Calculated properties

Formula, Case, Method, Remark, Result
zinc blende gallium monophosphide, "Te-vacancy pair (Te(P)–V(P)), energetically preferred configuration in each charge state", HSE06, not checked against measurements, "relaxation volume for q = +2, EF at the VBM 12.2 Å³; defect relaxation volume in charge state +2 at EF = E_CBM 5.8 Å³; min. slope of formation energy vs. (001) biaxial tensile strain across orientational variants of the defect, q = +2, EF = VBM -101 meV/%; maximum dE_f/dε over defect orientations for biaxial tensile strain in the (001) plane, q = +2, EF at the VBM -27 meV/%; lowest slope of formation energy vs. tensile strain among defect orientations, uniaxial stress along [110], charge +2, Fermi level at the valence band maximum -64 meV/%; max ∂E_form/∂ε for [110] uniaxial stress, tension positive, maximum taken over orientations, charge state q = +2, εF = VBM 37 meV/%"
Ru substituting for Si at the coincidence interface of C54 TiSi2(001) with Ru(0001), "one solute per 0.79 nm² of interface, 1:3 commensurate surface cells, twist angle 29.9°, in-plane strains of 2% and 1.4% in Ru, axes chosen so that a < b < c", r2SCAN, "this method missed its lab check; an idealized interface, with no sites tried inside the Ru; the conductor would break within itself first", "Rice-Wang change in cleavage work per impurity atom (negative when embrittling), impurity left on the Ru side of the cleaved interface 1.48 eV; solute-induced change in work of separation, with the solute on the Ru side after fracture 0.30 J/m2"
"near-interface As dangling-bond trap with Al, Ga and In back bonds (one of each) for Al2O3 on As-terminated In0.5Ga0.5As(001)", "1.1 Å into the In0.5Ga0.5As from interface 1, the upper As-terminated (001) face of In0.5Ga0.5As against Al2O3, total charge 0, reaction: As-H + H2O → As-OH + H2", HISS, one path at one site in one model; an end point may not be fully relaxed; may include a change elsewhere in the stack; the path dips below its end; not checked against measurements, ΔE = E_final − E_initial 1.31 eV
otherwise uncovered germanium (001) surface with 2×1 periodicity, "reaction SbH2* → SbH* + H* (decomposition of an adsorbed fragment; the group's H moves to a surface Ge atom that is two bonds from its site, and its Sb atom bonds to a surface Ge atom that is two bonds from its site) at the two atoms of one dimer (Ge-SbH2 and Ge-H), 2.56 nm² supercell", HSE06-D3(BJ)//r²SCAN+rVV10, not checked against measurements, reaction energy -0.21 eV; reaction energy into the product at the optimal site identified -0.66 eV
H3O⁺-assisted cleavage of the Si–N bond of SiF3-NHSiH3 (a Si3N4 model cluster) by H3PO4 in water, associative route in 1 M pre-associated etchant with 3 extra explicit solvent waters, PBE0-D3(BJ)/SMD//B3LYP-D4, "this method missed its lab check; in ωB97M-V/SMD it lies below a neighboring minimum, so is no barrier from that side", ΔG of TS1 for Si-O bond formation at 25 °C with respect to the separate reactants 38.3 kJ mol⁻¹
Langmuir–Hinshelwood step N2H4* + Cl* → NH2NH* + HCl* on the (0001) surface of Ru precovered with 5.9 Cl per nm², supercell area of 1.02 nm², RPBE//rev-vdW-DF2, -, Ea relative to separately adsorbed reactants 1.75 eV; reverse Ea relative to isolated adsorbed products 0.77 eV
amorphous In-Ga oxide (In:Ga = 1:2), "In atom (bonded to 7 O at 2.14 to 2.43 Å), defect-free, quenched sample 3", r²SCAN with semicore states, "such values missed their lab check, which had only other elements; a learned potential made the glass; the sign means little, as η is near 1", quadrupole coupling constant C_Q of ¹¹⁵In -118 MHz
Al(N(CH3)2)2Cp adsorbed on Al/Cu-terminated θ-CuAl2(101), -, rev-vdW-DF2, this method missed its lab check on binding energies; the surface itself rearranges, "G_ads (harmonic), 10 Pa, 200 °C -0.68 eV; G_ads (harmonic), 10 Pa, 300 °C -0.35 eV; G_ads (harmonic), 10 Pa, 400 °C -0.01 eV"
a-InGaZnO4 terminated by OH at an areal density of 6.9 nm⁻², "band of the Si-H stretch of SiH3 bonded to O (the highest in wavenumber of 3 such; one mode per cell) at the reacting site before the step O-SiH3* + H2O → O-SiH2(OH)* + H2 (earlier: SiH3(NiPr2) binds at O-H and loses NiPr2 as HNiPr2), 1.2 nm² surface cell", rev-vdW-DF2, "not checked against measurements; one small patch, and a learned potential made the glass", IIR per cell (E ⊥ surface) 35 km/mol
reaction of Al(CH3)(OH)Cl with H2O to form Al(OH)2Cl and CH4 in the gas phase, -, ωB97M-V//ωB97X-D3(BJ), -, reaction enthalpy ΔHr (298 K) -123.3 kJ mol⁻¹; molar Gibbs energy change on reaction at 100 °C and a pressure of 1 bar -116.6 kJ mol⁻¹; molar Gibbs energy change on reaction at 200 °C and a pressure of 1 bar -115.1 kJ mol⁻¹; molar Gibbs energy change on reaction at 300 °C and a pressure of 1 bar -113.5 kJ mol⁻¹; molar Gibbs energy change on reaction at 400 °C and a pressure of 1 bar -112.0 kJ mol⁻¹
MoOBr3 adsorbed on Si-terminated Mo5Si3(110), -, optB88-vdW//rev-vdW-DF2, the same calculation in rev-vdW-DF2 missed its lab check on binding energies, "G_ads (harmonic), 10 Pa, 200 °C -1.95 eV; G_ads (harmonic), 10 Pa, 300 °C -1.63 eV; G_ads (harmonic), 10 Pa, 400 °C -1.31 eV"
reaction of F⁻ with SiF3-C2H5 in water that breaks the Si-C bond (cluster model of an as-made or post-plasma low-k film), "explicit solvation by 3 further H2O, 1 mol dm⁻³ etchant, associative mechanism as an alternative to the lowest route found", DLPNO-CCSD(T)/CBS//B3LYP-D4 plus ωB97M-V/SMD solvation, this method missed its lab check, "overall free-energy barrier ΔG‡ (25 °C, largest climb from the reactants or any earlier minimum) 150.1 kJ mol⁻¹"
HNMe2 adsorbed on bare monoclinic ZrO2(001), "molecular adsorption, coverage 0.93 nm⁻²", r²SCAN+rVV10, "the surface is metastable, as it has a lower form", distortion energy of the surface on adsorption 0.26 eV; adsorbate strain energy (distortion/interaction analysis) 0.03 eV; interaction energy of the deformed adsorbate and surface -1.90 eV; change in nonlocal dispersion energy on adsorption -0.29 eV
decomposition of SiH3Cl* to SiH3* + Cl* over silicon-terminated TaSi2(10-12) with preadsorbed bromine (7.9 atoms/nm²), supercell area of 1.53 nm², rev-vdW-DF2, "the layer has a lower arrangement that the search missed; the surface itself rearranges; the layer rearranges into a higher form than its reference, and a lower one may exist; may include a further rebuilding of the surface", "Si-Cl separation at the saddle point for the dissociating bond 2.65 angstrom; transition-state imaginary-mode wavenumber with immobile slab atoms, sign dropped 74 1/cm; total net Bader charge of the adsorbed species in the TS geometry -0.89 e; ZPVE correction to the forward barrier height -0.04 eV"
N vacancy close to the Si(001)/Si3N4 interface, distance from interface 1 into the amorphous Si3N4: 2.1 Å, HISS, one site in one model; shallow levels aren't counted; the defect moves or rebonds away from this site, charge state stable for all Fermi levels in the Si band gap 1 e
4H-carborundum, "B-Mg pair (B(C)–Mg(Si)), 4H polytype, charge -2, spin 1/2, on the quasi-cubic site of C and the quasi-cubic site of Si, about C3v symmetry, nucleus: C with 3 Si at 1.81 to 1.82 Å and 1 Mg at 2.07 Å, 3.43 Å from the atom with the most spin, mean of 3 alike", r²SCAN on HSE06 geometries, in a test radical the isotropic part was over 25% off the all-electron value, ¹³C isotropic hyperfine parameter a_iso 12.8 MHz; ¹³C anisotropic hyperfine parameter b (A∥ = a + 2b) 2.68 MHz
interstitial O near the a-HfO2/a-In2O3 interface, "host: amorphous In2O3, depth from interface 1: 1.0 Å, coordination at charge +2: 1 Hf + 2 In, at charge -2: 2 Hf + 2 In", r2SCAN, one site in one model; the glass itself may hold the carrier; the defect moves or rebonds away from this site; not converged with the cell's size; its depth differs with its charge; the same calculation in HSE06 missed its lab check, (0/-2) charge transition level above the a-In2O3 VBM 0.85 eV
pristine Rh(111) slab, "band of the skeletal bend at CH bonded to two C and Rh (the 2nd highest in wavenumber of 3 such; 2 modes per cell) at the reacting site before the step C5H5* + H* → CpH (earlier: CpH dissociates at a bond to H), 1.0 nm² surface cell", PBEsol, not checked against measurements, IIR per cell (E ⊥ surface) 0.0 km/mol
CCHCHCHCC on N/Ir(111) at an N precoverage of 3.9 atoms/nm², supercell area of 1.03 nm², rev-vdW-DF2, this method missed its lab check on clean surfaces, reaction energy of formation from gaseous CH4 and gaseous H2 7.21 eV; ΔE_ads relative to the clean surface (positive = weaker adsorption) 0.94 eV
antiparallel bilayer of CdI2-type CaBr2 with AbC AcB stacking, "bottom-up stacking notation, uppercase anions", HSE06 on r²SCAN+rVV10 geometries, not checked against measurements, "valence-band maximum (VBM) energy referenced to the upper vacuum level, at a fraction 0.20 of the path from Γ to K -8.292 eV; contribution of layer 1 from the bottom to the valence band maximum 46 %; contribution of layer 2 from the bottom to the valence band maximum 54 %; conduction band minimum at M relative to the top vacuum level -2.167 eV; proportion of the conduction-band-edge state localised in layer 1 from the bottom 68 %; proportion of the conduction-band-edge state localised in layer 2 from the bottom 32 %"
amorphous In-Ga-O with In:Ga = 3:1, "In atom (bonded to 5 O; 2.85 Å from the defect) at interstitial H (charge -1; as H on metal; nearest metals In at 1.8 Å, In at 2.1 Å, In at 2.8 Å, In at 2.9 Å and In at 3.5 Å)", HSE06 on r²SCAN geometries, "such values missed their lab check, which had only other elements; a learned potential made the glass; usually not the lowest form at this charge", quadrupole coupling constant C_Q of ¹¹⁵In 188 MHz
"hydroxylated hexagonal La2O3(0001), with 10.0 OH per nm²", "surface O atom (bonded to 3 La, and to Ta of the adsorbate; 0.2 Å below the adsorbate-free surface's top heavy atom) beside the adsorbed product of the step O-H* + O-Ta(NMe2)4* → (O)2Ta(NMe2)3* + HNMe2 (earlier: Ta(NMe2)5 binds at O-H and loses NMe2 as HNMe2), coverage 0.83 per nm²", r²SCAN+rVV10, "one of several forms of this termination; the surface is metastable, as it has a lower form; the product may have lower forms", O-La bond length (min) 2.56 angstrom; distance from O to its farthest bonded La neighbor 2.77 angstrom; interatomic distance of the O-Ta bond (substrate to adsorbate) 1.93 angstrom
perovskite BaTiO3 with 3 Nd for Ba and 3 Al for Ti in 8 formula units, "one quasi-random cell, stress-free, space group P1, pseudocubic axes a ≤ b ≤ c", LDA, "not checked against measurements; the cell is polar, so this may be a frozen ferroelectric's response; includes local shifts around the defects", ionic polarization P_ion (nominal charges) 6.4 μC/cm2
"first intermediate in the aqueous cleavage of the In-O bond of In(OH)2(H2O)-OSn(OH)3 (a cluster model of an oxide of In, Ga, Zn or Sn, such as IGZO or ITO) by HF2⁻", "3 further explicit waters, etchant at 1 mol/L, a path on which the metal first binds the new group; at this point: with the bond whole and a new group other than water on the metal", ωB97M-V/SMD//B3LYP-D4, -, Wiberg bond index of the In–O bond to the leaving group 0.40